compound & space group & case & method & remark & lattice thermal conductivity at 300 K (1e21 defects/cm³) [W/(m K)] \\
\hline
3C-SiC & F$\bar{4}$3m & Y dopant on a Si site (YSi), neutral, 1 unpaired electron & HSE06 (partly with r2SCAN force constants) + T-matrix and Boltzmann transport & the same calculation in r2SCAN missed its lab check; leaves out scattering by the defect's spin or reorientation; may not be converged in the phonon mesh; rough, as it's largely extrapolated to long waves; from a small supercell, whose images affect the defect strongly & 59.7 \\